[GGA-PBEsol] AgLiCl2 (space group R-3m, No. 166): lowest optical phonon at the zone centre (negative if imaginary) = 81.32 cm⁻¹
[GGA-PBEsol] Al2YLaO6 (space group R32, No. 155), (0001) biaxial strain, ε = -1.2%: lowest optical phonon at the zone centre (negative if imaginary) = -101.8 cm⁻¹, mean electronic relative permittivity = 4.516, long-wavelength refractive index (mean over directions) = 2.125, birefringence (extraordinary less ordinary index) = -0.031
[MACE-MPA-0 (machine-learned potential)] AgCoCa2 (space group P4/mmm, No. 123): lowest optical phonon at the zone centre (negative if imaginary) = 85.79 cm⁻¹
[LDA] L10 NiCu (space group P4/mmm), +1.5% biaxial strain in the (100) plane: lowest optical phonon at the zone centre (negative if imaginary) = 190.1 cm⁻¹
[SevenNet-0 (machine-learned potential)] CaMgFeH6 (space group F-43m), +1.5% biaxial strain in the (110) plane: lowest optical phonon at the zone centre (negative if imaginary) = -307.5 cm⁻¹
[r²SCAN] GaP (space group P6_3mc, No. 186), lattice fixed to that of GaAs: lowest optical phonon at the zone centre (negative if imaginary) = 86.77 cm⁻¹
[PET-OMat-S (machine-learned potential)] V2MoHfO8 (space group P2, No. 3): lowest optical phonon at the zone centre (negative if imaginary) = -373.0 cm⁻¹
[r²SCAN] ordered Ba0.5Sr0.5Hf0.5Ti0.5O3 (space group F-43m, No. 216): lowest optical phonon at the zone centre (negative if imaginary) = -51.18 cm⁻¹
[non-SCC DFTB+LJ (tight binding)] MoS2, sheet, +1.6% uniaxial strain in its plane, at right angles to a shortest lattice vector: lowest optical phonon at the zone centre (negative if imaginary) = 478.6 cm⁻¹
[LDA] C (space group Fd-3m, No. 227), (001) biaxial strain, ε = +1.5%: lowest optical phonon at the zone centre (negative if imaginary) = 1293 cm⁻¹
[PET-MAD-S 1.6 (machine-learned potential)] TaZrSi2 (space group Pmm2, No. 25) (remark: doubtful: it relaxed to a cell whose proportions differ from the given one's by over 8%): lowest optical phonon at the zone centre (negative if imaginary) = 160.9 cm⁻¹
[PBE+D3] GaInNAs (space group P3m1, No. 156): lowest optical phonon at the zone centre (negative if imaginary) = 54.08 cm⁻¹
[GGA-PBE] ordered AlP0.25As0.5Sb0.25 (space group Pm, No. 6): lowest optical phonon at the zone centre (negative if imaginary) = 57.09 cm⁻¹
[MACE-MPA-0 (machine-learned potential)] Au2Ti (space group I4/mmm, No. 139), (001) biaxial strain, ε = -0.8%: lowest optical phonon at the zone centre (negative if imaginary) = 115.5 cm⁻¹
[PET-MAD-S 1.6 (machine-learned potential)] AlGa2N2P (space group P3m1, No. 156): lowest optical phonon at the zone centre (negative if imaginary) = 59.35 cm⁻¹
[rigid-ion Morse (force field)] Zn3SiO5 (space group R3m, No. 160): lowest optical phonon at the zone centre (negative if imaginary) = -134.0 cm⁻¹
[PBE+D3(BJ)] LiCH3O3 (space group Pna2_1, No. 33), -1.5% biaxial (001) strain at constant perpendicular cell length: lowest optical phonon at the zone centre (negative if imaginary) = 49.34 cm⁻¹
[SevenNet-l3i5 (machine-learned potential)] CaF2-type NiSi2, (111) biaxial strain, ε = -2%: lowest optical phonon at the zone centre (negative if imaginary) = 265.2 cm⁻¹
[LDA] HfO2 (space group P42/nmc), at 12 GPa: lowest optical phonon at the zone centre (negative if imaginary) = 121.8 cm⁻¹
[r²SCAN] Al3GaO6 (space group Cm), +1.5% biaxial strain in the (010) plane: lowest optical phonon at the zone centre (negative if imaginary) = 161.2 cm⁻¹
[rVV10] WMo3S8 (space group P-6m2): lowest optical phonon at the zone centre (negative if imaginary) = 18.49 cm⁻¹
[revPBE] Hg4CsAs3 (space group P4/mmm, No. 123): lowest optical phonon at the zone centre (negative if imaginary) = 18.63 cm⁻¹
[PET-OMat-S (machine-learned potential)] AlGaNSb (space group R3m, No. 160): lowest optical phonon at the zone centre (negative if imaginary) = 35.54 cm⁻¹
[GGA-PBE] alpha-quartz-type CO2: lowest optical phonon at the zone centre (negative if imaginary) = 192.8 cm⁻¹
[r²SCAN] Al2Ir (space group Fm-3m, No. 225): lowest optical phonon at the zone centre (negative if imaginary) = 242.3 cm⁻¹
[PET-OMAD-S+D3(BJ) (machine-learned potential)] beta-GaSe, pressurized to 1.5 GPa: lowest optical phonon at the zone centre (negative if imaginary) = 27.76 cm⁻¹
[MACE-MPA-0 (machine-learned potential)] Ag5LaBa2Te6 (space group C2/m, No. 12): lowest optical phonon at the zone centre (negative if imaginary) = 19.46 cm⁻¹
[CHGNet 0.3.0 (machine-learned potential)] ZnCoOSe (space group P3m1, No. 156): lowest optical phonon at the zone centre (negative if imaginary) = 62.29 cm⁻¹
[MACE-MPA-0 (machine-learned potential)] NbLiSO (space group Pmm2, No. 25): lowest optical phonon at the zone centre (negative if imaginary) = 152.3 cm⁻¹
[GFN1-xTB (tight binding)] NbWS4 (space group P-6m2), +0.5% biaxial strain in the (0001) plane: lowest optical phonon at the zone centre (negative if imaginary) = 14.74 cm⁻¹
[GGA-PBEsol] LuMgKH6 (space group P3m1, No. 156): lowest optical phonon at the zone centre (negative if imaginary) = -783.3 cm⁻¹
[r²SCAN] Ga2InAs3 (space group P3m1, No. 156), (10-10) biaxial strain, ε = +1.6%: lowest optical phonon at the zone centre (negative if imaginary) = 47.42 cm⁻¹